Calculated properties

| crystal | symmetry | case | theory | remark | result |
|---|---|---|---|---|---|
| YbB4 | P4/mbm | - | r²SCAN+rVV10 | the magnetic order is undecided | largest local moment 0.27 μB; magnetic polarization J 0.00 T; spin polarization ratio at the Fermi energy (absolute value) 0.00 %; energy advantage of parallel spin alignment over the best alternative arrangement -2 meV per magnetic atom |
| Mg2Ge2As3P | C2 | (30-1) surface | r²SCAN+rVV10 | - | surface energy σ 0.83 J/m² |
| Cu3Au-type TiPt3 | - | - | DFT (r2SCAN) | - | enthalpy of formation -0.92 eV/atom |
| MgNb8Mo7O32 | Cm, #8 | - | r²SCAN+U | - | largest local moment 1.70 μB; magnetic polarization J 0.04 T; energy advantage of parallel spin alignment over the best alternative arrangement -37 meV per magnetic atom |
| NiRuGa2 | P4/mmm | (101) surface, no spin | DFT (r2SCAN) | - | surface energy σ 1.71 J/m² |
| Ba4Ge2Te5Se3 | P1 | neutral Te vacancy | r²SCAN+rVV10 | - | vacancy-induced change in total magnetic moment 0.00 μB |
| IrAg3 | Cmmm, #65 | - | DFT (r2SCAN) | - | bulk modulus 137 GPa |
| ScNbGe | P4/nmm, #129 | - | DFT (r2SCAN) | - | calculated Eg 0.00 eV |
| ScTi9N9 | P-1, #2 | dilute Yb solute | DFT (r2SCAN) | - | Yb solution energy E_sol -0.11 eV; enthalpy of solution of Yb at saturation 0.34 eV; Yb-induced volume change per dopant atom 3.7 Å3 |
| La2AlGe2 | Immm, #71 | - | r²SCAN+rVV10 | - | enthalpy of formation -0.80 eV/atom |
| Nb6Zn7 | R-3m | (10-14) surface | DFT (r2SCAN) | - | WF 4.10 eV |
| Fe3Ni5 | I4/mmm, #139 | - | DFT (r2SCAN) | - | magnetization M 1.55 μB per atom |
| Fe21O23 | P1, #1 | - | r²SCAN+U | - | enthalpy of formation -1.47 eV/atom |
| Ag4CdGe2S7 | Cc | - | DFT (r2SCAN) | - | lowest antisite pair formation energy 0.01 eV |
| PbGa2Te2Se2 | Cccm, #66 | - | HSEsol | - | magnetization M 0.00 μB per atom |
| Sn2(BF4)F3 | P21/c, #14 | - | hybrid DFT (HSE06) | - | calculated minimum direct band gap 5.63 eV |